Calculated properties

Formula	Symmetry	System	Functional	Remark	Result
MoN	Pnma	C bound to the Mo vacancy, 1 N adjacent to C, host N shifted off the ideal sites, including the cost of creating the vacancy, reference states: diamond for C, pure Mo for the removed atom	r2SCAN meta-GGA	not checked against measurements; the defect's cell may have distorted, which slightly raises its energy	solution energy E_sol excluding zero-point energy 3.52 eV
IrO2	P4_2/mnm	gallium substituting for oxygen, Δμi ≤ 0 and vacancy E_f ≥ 0 as the only bounds on the rich limits, no limits from other compounds	r2SCAN meta-GGA	not checked against measurements	dissolution energy of Ga from bulk Ga (Ir-rich) 2.72 eV; dissolution energy of Ga from bulk Ga (O-rich) 4.15 eV
interstitial Au in amorphous Cu50Zr50	-	largest interstitial voids as initial sites, relaxed, arithmetic mean over sites	RPBE on r2SCAN geometries	not checked against measurements; a learned potential made the glass	solution energy with respect to elemental bulk Au -0.64 eV
HfAl2O5 (amorphous)	-	one N2 molecule, guest in the most stable position of one cell, its centre 2.13 Å from the nearest atom of the empty glass, nearest guest–host pair N–Al at 2.20 Å	r2SCAN+rVV10	not checked against measurements; a learned potential made the glass; bonds of the glass change; for the intact gas, which may also react with the glass	insertion energy (from the gas phase, negative when bound) 1.77 eV; ZPE correction to E_sol 0.09 eV